{"compound": "Cr4OF11", "space_group": "C2", "system": "temp. 600 K", "method": "r²SCAN+U", "median mean free path of heat-carrying phonons [nm]": 16, "median group velocity of heat-carrying phonons [km s⁻¹]": 3.7, "thermal-conductivity-weighted median phonon lifetime [ps]": 4.1}
{"compound": "Ti2Ni2AlSb", "space_group": "I-42d", "system": "temp. 300 K", "method": "r2SCAN meta-GGA", "median mean free path of heat-carrying phonons [nm]": 91, "median group velocity of heat-carrying phonons [km s⁻¹]": 3.5, "thermal-conductivity-weighted median phonon lifetime [ps]": 21}